Relaxed structures from a DFT study of W substituting for Ni at the Σ5 (310)[001] symmetric tilt grain boundary in fluorite NiSi2

They can include metastable forms and reference structures, such as a clean host or a free molecule. Learned potentials proposed many of the starting structures, and made any amorphous part.

A periodic cell (Ni55Si112W), relaxed in r2SCAN with the first 26 atoms held:
168
Lattice="5.3861 8.5162 0 -5.3861 8.5162 0 0 0 24.5604" pbc="T T T"
Ni -2.555 5.174 0.981
Ni 2.831 5.174 0.981
Si -3.897 9 1.099
Si 1.489 9.001 1.099
Si -1.43 9.138 1.162
Si 3.956 9.138 1.162
Ni 0.074 2.162 1.95
Ni 0.074 10.678 1.95
Ni -0.148 6.167 22.592
Ni -0.148 14.683 22.592
Si -3.992 10.443 22.722
Si 1.394 10.443 22.722
Si -1.388 10.543 22.737
Si 3.998 10.544 22.737
Si -1.474 4.523 23.595
Si -1.474 13.039 23.595
Si 1.407 4.787 23.678
Ni -2.56 8.873 23.684
Ni 2.826 8.874 23.684
Si 1.407 13.303 23.678
Ni -4.142 7.049 24.383
Si -1.248 7.027 24.362
Ni 1.244 7.049 24.383
Si 4.138 7.027 24.362
Si 0.133 2.947 24.469
Si 0.133 11.463 24.469
Si -3.938 6.647 2.025
Si 1.44 6.649 2.033
Si -1.286 6.658 2.139
Si 4.089 6.658 2.132
Si -1.28 3.998 2.628
Si 1.473 3.999 2.643
Si -1.289 12.5 2.624
Si 1.482 12.505 2.621
Ni -2.593 8.309 3.018
Ni 2.786 8.308 3.02
Ni 0.098 14.208 3.607
Ni 0.097 5.722 3.656
Si -3.954 10.015 3.679
Si -1.239 10.02 3.709
Si 1.427 10.019 3.674
Si 4.149 10.011 3.712
Ni -2.6 11.722 4.498
Ni 2.793 11.726 4.481
Si -3.981 7.394 4.556
Si -1.233 7.433 4.636
Si 1.426 7.417 4.601
Si 4.183 7.423 4.596
Si -1.261 4.887 5.33
Si 1.471 4.898 5.327
Si -1.238 13.381 5.296
Si 1.43 13.373 5.296
Ni 0.126 0.605 5.406
Ni 0.115 9.146 5.4
Si -1.209 2.349 6.157
Si 1.46 2.318 6.194
Ni -2.658 6.535 6.231
Ni 2.843 6.553 6.227
Si -1.268 10.815 6.212
Si 1.482 10.83 6.19
Ni 0.125 4.039 6.96
Ni 0.096 12.523 6.981
Si -1.281 8.249 7.083
Si -3.953 8.257 7.113
Si 1.507 8.301 7.097
Si 4.145 8.279 7.09
Si -1.264 5.686 7.918
Si 1.481 5.69 7.926
Ni -2.619 9.964 7.914
Ni 2.916 10.053 7.859
Si -1.257 14.175 7.921
Si 1.413 14.212 7.915
Si -1.204 3.247 8.697
Si 1.431 3.171 8.684
Si -1.212 11.625 8.706
Si 1.443 11.681 8.681
Ni 0.041 15.907 8.783
W 0.102 7.48 8.989
Ni 2.853 4.719 9.592
Ni -2.657 4.808 9.594
Si -3.974 9.098 9.618
Si 1.602 9.301 9.554
Si 4.089 9.119 9.784
Si -1.452 9.198 9.925
Ni 0.126 2.354 10.319
Si 3.997 6.571 10.442
Ni 0.164 10.9 10.353
Si -4.025 6.495 10.479
Si 1.468 6.255 10.576
Si -1.506 6.581 10.635
Si 1.448 12.534 11.35
Si -1.449 3.702 11.393
Si 1.484 3.929 11.353
Ni 2.496 8.111 11.388
Si -1.4 12.229 11.445
Ni -2.958 8.184 11.526
Ni -1.269 10.003 12.132
Si 1.241 10.006 12.101
Ni 4.053 9.972 12.085
Si -4.322 9.967 12.155
Si -0.152 14.098 12.225
Si -0.202 5.463 12.296
Ni -2.838 11.876 13.312
Ni 2.532 11.861 13.28
Si 1.38 7.879 13.434
Si -1.515 8.041 13.397
Si 3.864 8.017 13.367
Si -4.009 7.906 13.536
Ni -0.102 6.347 14.285
Si -1.453 10.387 14.341
Si 3.932 10.378 14.309
Ni -0.107 14.864 14.271
Si 1.282 10.367 14.432
Si -4.082 10.371 14.46
Si -1.488 4.513 14.938
Si 1.273 4.524 14.936
Si 1.272 13.035 14.93
Si -1.487 13.033 14.957
Ni -2.78 8.714 15.34
Ni 2.587 8.705 15.291
Ni -0.108 2.791 15.939
Si -4.154 7.006 16.022
Si -1.43 7.011 16.007
Si 1.235 7.007 16.02
Si 3.946 7.012 15.997
Ni -0.092 11.307 15.952
Ni -2.793 5.302 16.799
Ni 2.594 5.302 16.809
Si -4.158 9.603 16.928
Si -1.408 9.614 16.891
Si 1.235 9.591 16.912
Si 3.961 9.605 16.866
Si -1.445 3.636 17.612
Si 1.255 3.632 17.617
Si 1.261 12.148 17.62
Si -1.442 12.156 17.616
Ni -0.102 7.893 17.734
Ni -0.112 16.412 17.724
Si -1.466 6.194 18.5
Si 1.266 6.196 18.505
Si 3.919 6.196 18.506
Si 1.263 14.714 18.501
Ni -2.77 10.474 18.559
Ni 2.616 10.465 18.551
Ni -0.094 4.495 19.285
Ni -0.09 13.012 19.287
Si -4.13 8.763 19.397
Si -1.43 8.769 19.408
Si 1.26 8.762 19.402
Si 3.955 8.767 19.406
Si -1.409 2.822 20.2
Si 1.259 2.838 20.203
Ni -2.81 7.081 20.211
Ni 2.578 7.08 20.216
Si -1.408 11.341 20.205
Si 1.262 11.35 20.198
Si -1.448 5.363 20.975
Si 1.243 5.351 20.999
Si -1.447 13.879 20.977
Si 1.245 13.868 20.999
Ni -0.045 1.129 21.059
Ni -0.045 9.645 21.06
Ni -2.777 12.219 21.843
Ni 2.61 12.218 21.84
Si -1.419 7.943 21.88
Si 3.968 7.944 21.882
Si -4.081 7.909 22.088
Si 1.306 7.91 22.088

A periodic cell (Ni55Si112W), relaxed in r2SCAN with the first 26 atoms held:
168
Lattice="5.3861 8.5162 0 -5.3861 8.5162 0 0 0 24.5604" pbc="T T T"
Ni -2.555 5.174 0.981
Ni 2.831 5.174 0.981
Si -3.897 9 1.099
Si 1.489 9.001 1.099
Si -1.43 9.138 1.162
Si 3.956 9.138 1.162
Ni 0.074 2.162 1.95
Ni 0.074 10.678 1.95
Ni -0.148 6.167 22.592
Ni -0.148 14.683 22.592
Si -3.992 10.443 22.722
Si 1.394 10.443 22.722
Si -1.388 10.543 22.737
Si 3.998 10.544 22.737
Si -1.474 4.523 23.595
Si -1.474 13.039 23.595
Si 1.407 4.787 23.678
Ni -2.56 8.873 23.684
Ni 2.826 8.874 23.684
Si 1.407 13.303 23.678
Ni -4.142 7.049 24.383
Si -1.248 7.027 24.362
Ni 1.244 7.049 24.383
Si 4.138 7.027 24.362
Si 0.133 2.947 24.469
Si 0.133 11.463 24.469
Si -3.959 6.638 2.027
Si 1.436 6.65 2.015
Si -1.307 6.673 2.125
Si 4.092 6.656 2.135
Si -1.304 3.984 2.624
Si 1.467 3.992 2.624
Si -1.294 12.5 2.624
Si 1.459 12.508 2.627
Ni -2.624 8.308 3.011
Ni 2.787 8.299 3.015
Ni 0.079 5.718 3.601
Ni 0.078 14.219 3.648
Si -3.985 10 3.68
Si -1.251 10.002 3.7
Si 1.409 9.992 3.672
Si 4.131 10.012 3.71
Ni -2.612 11.704 4.486
Ni 2.744 11.706 4.487
Si -3.996 7.409 4.574
Si -1.261 7.408 4.6
Si 1.411 7.386 4.563
Si 4.135 7.413 4.628
Si -1.298 4.874 5.253
Si 1.426 4.87 5.26
Si -1.283 13.372 5.316
Si 1.405 13.363 5.325
Ni 0.084 0.605 5.425
Ni 0.098 9.089 5.387
Si -1.309 2.296 6.189
Ni -2.649 6.533 6.234
Si -3.93 10.802 6.168
Si -1.267 10.786 6.176
Si 1.417 10.807 6.184
Ni 2.755 6.527 6.261
Ni 0.055 4.032 6.879
Ni 0.043 12.501 7.002
Si -3.99 8.231 7.12
Si -1.251 8.208 7.069
Si 1.398 8.224 7.092
Si 4.1 8.257 7.102
Si -1.295 5.662 7.881
Si 1.385 5.655 7.904
Ni -2.54 9.868 7.881
Ni 2.732 9.916 7.884
Si -1.323 14.145 7.94
Si 1.355 14.199 7.882
Si 1.472 3.11 8.488
Si -1.323 3.173 8.61
Si -1.272 11.625 8.735
Si 1.416 11.648 8.689
Ni 0.04 7.351 8.757
Ni -0.01 15.862 8.765
Ni -2.69 4.847 9.533
Ni 2.683 4.739 9.616
Si -3.96 9.039 9.624
Si 1.412 9.04 9.598
Si -1.294 9.082 9.803
Si 4.052 9.115 9.791
Ni 0.155 10.825 10.343
W 0.211 2.518 10.425
Si -1.368 6.525 10.416
Si 3.965 6.553 10.44
Si -4.018 6.534 10.46
Si 1.332 6.465 10.485
Si 1.409 12.521 11.309
Ni -2.702 8.068 11.447
Ni 2.545 8.088 11.423
Si -1.37 12.257 11.424
Si -1.571 3.897 11.472
Si 1.593 4.149 11.633
Ni 3.869 10.075 12.029
Ni -1.275 10.018 12.142
Si 1.385 10.039 12.071
Si -3.655 10.089 12.054
Si -0.105 14.127 12.21
Si -0.177 5.607 12.285
Ni 2.511 11.928 13.341
Si -1.447 8.023 13.435
Si 3.915 8.084 13.386
Si 1.436 7.909 13.471
Si -3.929 7.956 13.461
Ni -2.653 11.928 13.454
Ni -0.047 14.921 14.25
Ni -0.044 6.371 14.316
Si 3.978 10.4 14.28
Si -4.059 10.345 14.405
Si -1.355 10.351 14.386
Si 1.283 10.37 14.432
Si -1.449 4.53 14.956
Si 1.342 4.541 14.978
Si -1.378 13.075 15.021
Si 1.293 13.08 14.965
Ni -2.727 8.717 15.345
Ni 2.625 8.746 15.314
Ni -0.06 2.805 15.919
Si -4.104 7.027 16.009
Si -1.385 7.023 16.031
Si 1.285 7.038 16.041
Si 3.989 7.043 15.977
Ni -0.035 11.325 16.006
Ni -2.757 5.318 16.82
Ni 2.645 5.337 16.833
Si -4.123 9.613 16.904
Si -1.372 9.625 16.907
Si 1.28 9.609 16.938
Si 4.008 9.633 16.87
Si -1.407 3.642 17.605
Si 1.292 3.651 17.601
Si -1.416 12.17 17.631
Si 1.316 12.16 17.649
Ni -0.076 16.419 17.718
Ni -0.067 7.913 17.758
Si -1.436 6.211 18.514
Si 1.299 6.211 18.519
Si -1.429 14.733 18.523
Si 1.288 14.725 18.507
Ni -2.754 10.487 18.555
Ni 2.663 10.476 18.571
Ni -0.064 4.502 19.277
Ni -0.064 13.019 19.295
Si -4.107 8.775 19.393
Si -1.416 8.779 19.413
Si 1.293 8.778 19.416
Si 3.985 8.767 19.406
Si -1.379 2.833 20.211
Si 1.274 2.839 20.202
Ni -2.795 7.092 20.219
Ni 2.6 7.091 20.232
Si -1.393 11.35 20.206
Si 1.282 11.354 20.201
Si -1.436 5.364 20.971
Si 1.26 5.359 21.002
Si -1.436 13.879 20.979
Si 1.26 13.879 21.007
Ni -0.028 1.127 21.062
Ni -0.034 9.653 21.061
Ni -2.771 12.22 21.844
Ni 2.619 12.221 21.843
Si -1.409 7.95 21.885
Si 3.982 7.952 21.89
Si -4.074 7.908 22.091
Si 1.312 7.91 22.09

A slab (Ni55Si112W), relaxed in r2SCAN with the first 26 atoms held:
168
Lattice="5.3861 8.5162 0 -5.3861 8.5162 0 0 0 37.64" pbc="T T F"
Ni -0.23 6.217 18.13
Ni -0.23 14.733 18.13
Si -4.056 10.479 18.212
Si 1.33 10.479 18.212
Si -1.439 10.577 18.234
Si 3.947 10.577 18.234
Si -1.525 4.531 19.101
Si -1.525 13.046 19.101
Si 1.354 4.805 19.171
Ni -2.628 8.946 19.198
Ni 2.758 8.946 19.198
Si 1.354 13.321 19.171
Ni -4.043 7.02 19.839
Si -1.496 6.996 19.829
Ni 1.343 7.019 19.839
Si 3.89 6.996 19.829
Si 0.082 2.97 19.974
Si 0.082 11.487 19.974
Ni -2.606 5.163 21.07
Ni 2.78 5.162 21.07
Si -3.947 8.991 21.174
Si 1.439 8.991 21.174
Si -1.452 9.127 21.224
Si 3.934 9.127 21.224
Ni 0.034 2.175 22.011
Ni 0.034 10.691 22.011
Si 2.555 4.205 6.506
Si 2.554 12.726 6.508
Si 1.26 2.429 7.277
Si 1.26 10.947 7.277
Si -0.974 3.219 7.649
Si -0.973 11.736 7.651
Si 0.852 4.913 8.059
Si 0.852 13.431 8.06
Ni -0.113 0.993 8.221
Ni -0.114 9.51 8.22
Si -4.032 7.876 8.911
Si -1.597 7.87 8.907
Si 1.354 7.877 8.91
Si 3.789 7.87 8.907
Ni -2.832 12.037 9.003
Ni 2.554 12.037 9.003
Ni -0.074 6.218 9.738
Ni -0.074 14.734 9.739
Si -4.156 10.372 9.834
Si -1.477 10.364 9.805
Si 1.23 10.373 9.834
Si 3.909 10.364 9.804
Si -1.466 4.524 10.548
Si -1.466 13.04 10.548
Si 1.225 4.482 10.594
Si 1.226 12.998 10.595
Ni -2.823 8.767 10.791
Ni 2.563 8.767 10.791
Si -4.187 7.05 11.441
Si -1.448 7.042 11.399
Si 1.199 7.05 11.44
Si 3.938 7.042 11.4
Ni -0.121 2.786 11.505
Ni -0.121 11.302 11.505
Ni -2.819 5.378 12.317
Ni 2.567 5.378 12.317
Si -4.18 9.616 12.386
Si -1.467 9.633 12.374
Si 1.207 9.617 12.386
Si 3.919 9.633 12.374
Si -1.483 3.671 13.128
Si 1.234 3.669 13.149
Si -1.483 12.187 13.128
Si 1.234 12.185 13.149
Ni -0.151 7.903 13.173
Ni -0.151 16.419 13.174
Si -1.508 6.242 14.02
Si 1.222 6.241 14.003
Si 3.878 6.242 14.02
Si 1.222 14.757 14.003
Ni -2.815 10.507 14.057
Ni 2.571 10.507 14.057
Ni -0.133 4.534 14.8
Ni -0.133 13.049 14.8
Si -4.182 8.796 14.866
Si -1.473 8.793 14.88
Si 1.204 8.796 14.865
Si 3.913 8.793 14.881
Si -1.454 2.858 15.702
Si 1.209 2.863 15.706
Ni -2.866 7.133 15.728
Ni 2.52 7.133 15.728
Si -1.455 11.374 15.702
Si 1.209 11.379 15.707
Ni -0.097 1.147 16.546
Si -1.5 5.409 16.483
Si 1.181 5.405 16.518
Ni -0.098 9.663 16.544
Si -1.5 13.924 16.483
Si 1.181 13.921 16.519
Ni -2.832 12.258 17.337
Ni 2.556 12.257 17.337
Si -1.476 7.993 17.391
Si 3.91 7.992 17.392
Si -4.136 7.938 17.601
Si 1.25 7.938 17.601
Si -4.005 6.659 22.078
Si 1.391 6.661 22.083
Si -1.315 6.679 22.178
Si 4.086 6.679 22.172
Si -1.341 3.992 22.693
Si 1.435 3.996 22.694
Si -1.326 12.519 22.693
Si 1.422 12.526 22.697
Ni -2.658 8.312 23.085
Ni 2.753 8.311 23.084
Ni 0.05 5.697 23.69
Si 1.376 10.014 23.74
Ni 0.05 14.239 23.716
Si -4.014 10.019 23.765
Si -1.287 10.018 23.765
Si 4.102 10.022 23.787
Ni -2.627 11.728 24.533
Ni 2.712 11.726 24.531
Si 1.366 7.396 24.629
Si -4.02 7.416 24.655
Si -1.271 7.409 24.658
Si 4.117 7.43 24.679
Si -1.281 4.837 25.372
Si 1.374 4.837 25.378
Ni 0.054 9.127 25.45
Si -1.284 13.364 25.388
Si 1.377 13.36 25.392
Ni 0.054 0.653 25.542
Si -1.392 2.358 26.234
Si 1.486 2.358 26.235
Ni -2.626 6.482 26.264
Ni 2.717 6.486 26.263
Si -1.306 10.822 26.28
Si 1.4 10.823 26.281
Ni 0.043 4.004 27.079
Si -3.892 8.175 27.096
Si -1.311 8.24 27.115
Si 1.407 8.241 27.114
Si 3.988 8.178 27.102
Ni 0.044 12.497 27.088
Ni -2.604 9.916 27.93
Ni 2.705 9.919 27.931
Si -1.321 5.67 27.986
Si 1.412 5.668 27.983
Si -1.293 14.176 27.971
Si 1.386 14.174 27.972
W 0.051 1.543 28.32
Ni 0.047 7.364 28.648
Ni 0.048 15.885 28.634
Si -1.294 11.663 28.914
Si 1.391 11.663 28.909
Si -1.473 3.279 28.957
Si 1.573 3.276 28.959
Ni -2.704 4.922 29.672
Ni 2.796 4.925 29.667
Si -3.857 8.877 29.841
Si 3.959 8.886 29.847
Si -1.274 8.951 29.79
Si 1.371 8.951 29.777
Ni 0.051 10.647 30.342
Si -1.104 6.376 30.493
Si 1.204 6.387 30.496
Si -1.122 14.966 30.509
Si 1.204 14.96 30.515
Ni -2.592 7.825 31.209
Ni 2.683 7.843 31.212

A slab (Ni55Si112W), relaxed in r2SCAN with the first 26 atoms held:
168
Lattice="5.3861 8.5162 0 -5.3861 8.5162 0 0 0 37.64" pbc="T T F"
Ni -0.23 6.217 18.13
Ni -0.23 14.733 18.13
Si -4.056 10.479 18.212
Si 1.33 10.479 18.212
Si -1.439 10.577 18.234
Si 3.947 10.577 18.234
Si -1.525 4.531 19.101
Si -1.525 13.046 19.101
Si 1.354 4.805 19.171
Ni -2.628 8.946 19.198
Ni 2.758 8.946 19.198
Si 1.354 13.321 19.171
Ni -4.043 7.02 19.839
Si -1.496 6.996 19.829
Ni 1.343 7.019 19.839
Si 3.89 6.996 19.829
Si 0.082 2.97 19.974
Si 0.082 11.487 19.974
Ni -2.606 5.163 21.07
Ni 2.78 5.162 21.07
Si -3.947 8.991 21.174
Si 1.439 8.991 21.174
Si -1.452 9.127 21.224
Si 3.934 9.127 21.224
Ni 0.034 2.175 22.011
Ni 0.034 10.691 22.011
Si 2.553 4.213 6.508
Si 2.554 12.729 6.508
Si 1.258 2.436 7.278
Si 1.258 10.951 7.277
Si -0.975 3.225 7.651
Si -0.976 11.741 7.651
Si 0.85 4.918 8.06
Si 0.849 13.434 8.06
Ni -0.116 0.999 8.221
Ni -0.116 9.515 8.221
Si -4.034 7.883 8.911
Si -1.599 7.874 8.908
Si 1.352 7.882 8.911
Si 3.787 7.875 8.909
Ni -2.834 12.042 9.004
Ni 2.552 12.042 9.004
Ni -0.076 6.223 9.739
Ni -0.076 14.739 9.739
Si -4.157 10.378 9.835
Si -1.478 10.369 9.805
Si 1.228 10.378 9.834
Si 3.908 10.37 9.806
Si -1.468 4.528 10.548
Si -1.468 13.045 10.549
Si 1.224 4.486 10.595
Si 1.224 13.002 10.595
Ni -2.824 8.772 10.792
Ni 2.562 8.772 10.792
Si -1.449 7.046 11.4
Si 3.937 7.047 11.401
Si -4.188 7.054 11.441
Si 1.198 7.054 11.441
Ni -0.122 2.79 11.505
Ni -0.123 11.306 11.505
Ni -2.82 5.382 12.317
Ni 2.566 5.382 12.318
Si -4.181 9.62 12.387
Si -1.468 9.636 12.374
Si 1.205 9.621 12.387
Si 3.918 9.637 12.374
Si -1.485 3.675 13.129
Si 1.234 3.672 13.15
Si -1.484 12.191 13.129
Si 1.234 12.188 13.149
Ni -0.152 7.906 13.173
Ni -0.152 16.423 13.174
Si -1.509 6.244 14.02
Si 1.221 6.244 14.004
Si 3.877 6.245 14.021
Si 1.221 14.76 14.003
Ni -2.816 10.509 14.058
Ni 2.57 10.509 14.058
Ni -0.133 4.535 14.8
Ni -0.133 13.052 14.8
Si -4.182 8.798 14.866
Si -1.474 8.795 14.881
Si 1.204 8.798 14.866
Si 3.912 8.795 14.881
Si -1.455 2.859 15.702
Si 1.208 2.865 15.707
Ni -2.866 7.134 15.728
Ni 2.519 7.134 15.729
Si -1.454 11.376 15.702
Si 1.208 11.381 15.707
Ni -0.098 1.148 16.545
Si -1.5 5.409 16.483
Si 1.181 5.405 16.519
Ni -0.098 9.664 16.544
Si -1.5 13.926 16.483
Si 1.182 13.922 16.519
Ni -2.83 12.258 17.336
Ni 2.555 12.258 17.337
Si -1.475 7.994 17.391
Si 3.91 7.993 17.392
Si -4.136 7.939 17.6
Si 1.25 7.939 17.602
Si -3.997 6.661 22.08
Si 1.38 6.653 22.088
Si -1.297 6.667 22.181
Si 4.076 6.68 22.174
Si -1.333 3.993 22.698
Si 1.429 3.997 22.698
Si -1.335 12.51 22.7
Si 1.432 12.517 22.703
Ni -2.632 8.31 23.075
Ni 2.73 8.312 23.076
Ni 0.052 5.696 23.725
Si -3.998 10.023 23.734
Ni 0.05 14.228 23.696
Si -1.284 10.021 23.783
Si 1.373 10.018 23.76
Si 4.089 10.028 23.759
Ni -2.652 11.727 24.544
Ni 2.739 11.729 24.544
Si -4.014 7.411 24.628
Si 1.367 7.412 24.646
Si -1.27 7.425 24.673
Si 4.112 7.425 24.656
Ni 0.057 0.623 25.427
Si -1.284 4.846 25.416
Si 1.382 4.844 25.421
Si -1.295 13.378 25.376
Si 1.39 13.377 25.381
Ni 0.054 9.138 25.503
Si -1.314 2.315 26.26
Si 1.413 2.316 26.262
Ni -2.65 6.538 26.282
Ni 2.744 6.538 26.282
Si -1.316 10.853 26.268
Si 1.412 10.854 26.268
Ni 0.046 3.957 27.108
Si -3.954 8.282 27.093
Si 4.056 8.281 27.094
Ni 0.045 12.533 27.062
Si -1.302 8.246 27.178
Si 1.399 8.245 27.175
Si -1.373 5.713 27.93
Si 1.47 5.714 27.931
Ni -2.629 9.948 27.915
Ni 2.732 9.946 27.91
Si -1.27 14.218 27.985
Si 1.365 14.215 27.984
Ni 0.05 15.962 28.634
Ni 0.048 7.388 28.783
Si -1.293 11.675 28.843
Si 1.391 11.673 28.835
Si -1.435 3.039 28.98
Si 1.53 3.041 28.973
Ni -2.724 4.887 29.623
Ni 2.82 4.888 29.625
W 0.046 4.858 29.721
Si -1.284 9.08 29.747
Si 1.383 9.079 29.737
Si -4.107 9.172 29.726
Si 4.21 9.178 29.732
Ni 0.053 10.754 30.334
Si -4.113 6.555 30.493
Si -1.176 15.073 30.488
Si -1.408 6.549 30.737
Si 1.498 6.554 30.734
Ni -2.745 8.205 31.148
Ni 2.841 8.206 31.145

A slab (Ni55Si112W), relaxed in r2SCAN with the first 26 atoms held:
168
Lattice="5.3861 8.5162 0 -5.3861 8.5162 0 0 0 37.64" pbc="T T F"
Ni -0.23 6.217 18.13
Ni -0.23 14.733 18.13
Si -4.056 10.479 18.212
Si 1.33 10.479 18.212
Si -1.439 10.577 18.234
Si 3.947 10.577 18.234
Si -1.525 4.531 19.101
Si -1.525 13.046 19.101
Si 1.354 4.805 19.171
Ni -2.628 8.946 19.198
Ni 2.758 8.946 19.198
Si 1.354 13.321 19.171
Ni -4.043 7.02 19.839
Si -1.496 6.996 19.829
Ni 1.343 7.019 19.839
Si 3.89 6.996 19.829
Si 0.082 2.97 19.974
Si 0.082 11.487 19.974
Ni -2.606 5.163 21.07
Ni 2.78 5.162 21.07
Si -3.947 8.991 21.174
Si 1.439 8.991 21.174
Si -1.452 9.127 21.224
Si 3.934 9.127 21.224
Ni 0.034 2.175 22.011
Ni 0.034 10.691 22.011
Si 2.561 4.212 6.508
Si 2.561 12.723 6.505
Si 1.266 2.433 7.277
Si 1.264 10.949 7.277
Si -0.967 3.223 7.652
Si -0.969 11.738 7.65
Si 0.857 4.917 8.06
Si 0.858 13.431 8.059
Ni -0.108 0.997 8.22
Ni -0.109 9.512 8.22
Si -4.028 7.879 8.91
Si -1.592 7.872 8.908
Si 1.359 7.879 8.911
Si 3.794 7.873 8.908
Ni -2.827 12.04 9.004
Ni 2.559 12.039 9.004
Ni -0.07 6.22 9.739
Ni -0.07 14.736 9.738
Si -4.151 10.376 9.834
Si -1.472 10.366 9.805
Si 1.235 10.375 9.834
Si 3.914 10.367 9.805
Si -1.462 4.526 10.548
Si -1.462 13.042 10.549
Si 1.23 4.484 10.595
Si 1.23 12.999 10.594
Ni -2.819 8.769 10.791
Ni 2.568 8.77 10.791
Si -1.444 7.044 11.4
Si 3.942 7.044 11.399
Si -4.183 7.052 11.441
Si 1.203 7.052 11.441
Ni -0.117 2.788 11.505
Ni -0.117 11.304 11.505
Ni -2.816 5.38 12.317
Ni 2.571 5.38 12.317
Si -4.176 9.618 12.386
Si -1.463 9.635 12.374
Si 1.21 9.618 12.386
Si 3.923 9.635 12.374
Si -1.48 3.672 13.128
Si 1.238 3.67 13.149
Si -1.48 12.188 13.128
Si 1.238 12.187 13.149
Ni -0.147 7.904 13.173
Ni -0.147 16.421 13.173
Si -1.505 6.243 14.02
Si 1.225 6.242 14.003
Si 3.881 6.244 14.021
Si 1.225 14.758 14.003
Ni -2.812 10.507 14.057
Ni 2.574 10.508 14.058
Ni -0.13 4.534 14.8
Ni -0.13 13.051 14.8
Si -4.18 8.797 14.866
Si -1.471 8.793 14.88
Si 1.206 8.797 14.866
Si 3.915 8.793 14.88
Si -1.452 2.859 15.702
Si 1.211 2.863 15.707
Ni -2.864 7.133 15.728
Ni 2.522 7.133 15.729
Si -1.452 11.375 15.702
Si 1.21 11.38 15.706
Ni -0.097 1.147 16.545
Si -1.498 5.408 16.482
Si 1.182 5.405 16.519
Ni -0.096 9.664 16.545
Si -1.498 13.924 16.482
Si 1.182 13.921 16.519
Ni -2.829 12.258 17.336
Ni 2.556 12.258 17.337
Si -1.475 7.993 17.391
Si 3.912 7.993 17.392
Si -4.136 7.938 17.6
Si 1.25 7.938 17.601
Si -4.005 6.662 22.085
Si 1.383 6.659 22.081
Si -1.294 6.678 22.178
Si 4.084 6.677 22.175
Si -1.327 3.997 22.706
Si 1.427 4.007 22.699
Si -1.328 12.518 22.698
Si 1.423 12.517 22.708
Ni -2.643 8.314 23.071
Ni 2.741 8.295 23.089
Ni 0.06 5.714 23.722
Si -3.987 10.039 23.731
Si 1.382 10.016 23.733
Ni 0.043 14.232 23.721
Si -1.307 10.042 23.757
Si 4.093 10.02 23.758
Ni 2.736 11.713 24.54
Si -3.998 7.4 24.641
Ni -2.648 11.754 24.56
Si -1.288 7.413 24.668
Si 1.382 7.405 24.668
Si 4.101 7.418 24.694
Ni 0.082 0.628 25.419
Si -1.303 4.851 25.379
Si 1.397 4.88 25.416
Ni 0.032 9.144 25.419
Si -1.299 13.398 25.41
Si 1.4 13.366 25.384
Si -1.318 2.306 26.258
Si 1.409 2.316 26.256
Ni -2.645 6.516 26.302
Si -1.309 10.832 26.256
Si 1.417 10.823 26.261
Ni 2.741 6.561 26.395
Ni 0.022 3.972 27.053
Si -3.976 8.25 27.12
Si -1.308 8.25 27.122
Si 1.355 8.334 27.083
Si 4.137 8.335 27.086
Ni 0.071 12.489 27.054
Ni -2.64 9.921 27.886
Ni 2.748 9.977 27.913
Si 1.309 5.595 27.975
Si -1.293 5.663 27.987
Si -1.213 14.111 27.977
Si 1.393 14.177 27.988
Ni 0.041 7.397 28.695
Ni 0.06 15.909 28.697
Si 1.439 3.137 28.806
Si -1.34 11.656 28.813
Si -1.321 3.161 28.905
Si 1.422 11.676 28.901
W 2.744 7.486 29.165
Ni 2.739 4.805 29.58
Ni -2.642 4.892 29.62
Si -3.982 9.088 29.727
Si -1.303 9.091 29.736
Si 1.256 9.211 29.896
Si 4.229 9.217 29.893
Ni 0.146 2.312 30.359
Ni -0.04 10.829 30.358
Si -4.049 6.511 30.491
Si -1.24 6.514 30.487
Si 1.113 6.193 30.553
Si -1.016 14.705 30.555
Ni -2.646 8.087 31.178
